First-principles data

According to HSE06 on r²SCAN geometries, a Ga atom (bonded to 5 O; 3.82 Å from the defect) at interstitial H (charge -1; as H on metal; nearest metals Ga at 1.5 Å, Ga at 2.3 Å, Ga at 2.9 Å, Ga at 3.3 Å and In at 3.4 Å) in amorphous InGaO_x (In/Ga = 1/5) (remark: such values missed their lab check; a learned potential made the glass; usually not the lowest form at this charge) has a C_Q (e²qQ/h) of ⁷¹Ga of -16.6 MHz.